Computed values

Task: estimate the GGA-PBEsol result for a (1 1 0) slab of RhPd4Ni4 [I4/mmm, #139] (11.2 Å thick layer).
Answer: density of states within about 0.2 eV of the Fermi level 1.480 states/eV per atom and largest spin moment on one atom 0.918 μB

Q: What does HSE06 hybrid DFT give for a (1 1 0) slab of B2 USb (10.4 Å thick layer)?
A: The density of states within about 0.2 eV of the Fermi level is 0.259 states/eV per atom, the spin polarisation near the Fermi level is 37.11 % and the largest spin moment on one atom is 2.738 μB.

Task: estimate the HSE06 hybrid DFT result for a (1 1 0) slab of ScHfAu4 [P4/mmm, #123] (5.0 Å thick layer).
Answer: density of states within about 0.2 eV of the Fermi level 0.483 states/eV per atom

Q: What does DFT-LDA give for a (1 0 0) slab of MgAuZn2 [I4/mmm, #139] (10.1 Å thick layer)?
A: The density of states within about 0.2 eV of the Fermi level is 0.358 states/eV per atom.

Task: estimate the GGA-PBEsol result for a (100)-oriented slab of LaPtAuSi2 (roughly 11 angstroms thick, using the ordered phase's crystallographic axes, outermost gold atoms replaced by copper).
Answer: density of states within about 0.2 eV of the Fermi level 0.523 states/eV per atom

Task: estimate the r2SCAN meta-GGA result for a (1 0 0) slab of La5Ir2Zn5 [C2/m, #12] (5.7 Å thick layer).
Answer: density of states within about 0.2 eV of the Fermi level 0.689 states/eV per atom

Q: What does GGA-PBEsol give for MgLa2Cu2 [P4/mbm, #127]?
A: The density of states within about 0.2 eV of the Fermi level is 0.931 states/eV per atom.

Task: estimate the r2SCAN+SOC result for a (1 1 0) slab of Y3Au4Ga2 [C2/m, #12] (8.2 Å thick layer).
Answer: density of states within about 0.2 eV of the Fermi level 0.582 states/eV per atom

Q: What does HSE06 hybrid DFT give for a (1 0 1) slab of Zr5AlPb2 [I4/mcm, #140] (7.4 Å thick layer)?
A: The density of states within about 0.2 eV of the Fermi level is 0.598 states/eV per atom.

Q: What does GGA-PBEsol give for the (110) surface of CaSc4Pd5 [P4/mmm] (9.4 Å film)?
A: The density of states within about 0.2 eV of the Fermi level is 0.619 states/eV per atom.

Task: estimate the HSE06 hybrid DFT result for a (111) film of Cu2P (about 12 Å thick).
Answer: density of states within about 0.2 eV of the Fermi level 0.332 states/eV per atom

Q: What does r2SCAN meta-GGA give for a (10-10) slab of Mg4AuZn3 [R-3m, #166] (4.0 Å thick layer) (remark: doubtful)?
A: The density of states within about 0.2 eV of the Fermi level is 0.375 states/eV per atom.

Q: What does MS1 give for a (1 0 0) slab of Y2Sc2CSb2 [I4/mmm, #139] (11.1 Å thick layer)?
A: The density of states within about 0.2 eV of the Fermi level is 0.826 states/eV per atom.

Q: What does HSEsol give for a (1 1 0) slab of IrRhZnSi [F-43m, #216] (10.4 Å thick layer)?
A: The density of states within about 0.2 eV of the Fermi level is 0.290 states/eV per atom.

Q: What does HISS+SOC give for a (10-10)-oriented slab of Sr6RhSb2 (roughly 8 angstroms thick, using the ordered phase's crystallographic axes, outermost strontium atoms replaced by sodium)?
A: The density of states within about 0.2 eV of the Fermi level is 0.270 states/eV per atom.

Task: estimate the r2SCAN+D3(BJ) result for Nb2BAs [P63/mmc, #194].
Answer: density of states within about 0.2 eV of the Fermi level 0.288 states/eV per atom

Q: What does WC give for the (110) surface of MoAs2 [C2/m] (12.1 Å film)?
A: The density of states within about 0.2 eV of the Fermi level is 0.591 states/eV per atom.

Q: What does GGA-PBEsol give for the (001) surface of La8Al2Ge [C2/m] (6.7 Å film)?
A: The density of states within about 0.2 eV of the Fermi level is 1.354 states/eV per atom.

Task: estimate the HSE06 hybrid DFT result for a (10-10) slab of MnCu4In [P63mc, #186] (4.2 Å thick layer).
Answer: density of states within about 0.2 eV of the Fermi level 0.388 states/eV per atom and spin polarisation near the Fermi level -3.89 %

Q: What does vdW-DF-C09 give for the (110) surface of Ru3ZnSi2 [P4/mmm] (8.2 Å film)?
A: The density of states within about 0.2 eV of the Fermi level is 0.749 states/eV per atom.

Q: What does GGA-PBEsol give for a (11-20) slab of Ti4C2GeSn [P-6m2, #187] (6.2 Å thick layer)?
A: The density of states within about 0.2 eV of the Fermi level is 0.792 states/eV per atom.

Q: What does rev-vdW-DF2 give for a (001)-oriented slab of BaSnBi2 (ca. 9 Å thick, in the ordered crystal's own setting)?
A: The density of states within about 0.2 eV of the Fermi level is 0.528 states/eV per atom.

Task: estimate the r2SCAN meta-GGA result for the (10-11) surface of Ti7Ni6 [R-3m] (4.1 Å film).
Answer: density of states within about 0.2 eV of the Fermi level 1.439 states/eV per atom

Q: What does r2SCAN+rVV10 give for an isolated sheet of SnSi4C3Ge2 [Imm2, #44] (2-layer stack) (remark: doubtful: differences from other cells or methods may come from unequal k-meshes, smearings or other settings)?
A: The density of states within about 0.2 eV of the Fermi level is 0.150 states/eV per atom.